Computed values

Formula; Symmetry; Functional; Volume [Å³/atom]
Zn2CdBe2S5; #160; r²SCAN; 18.5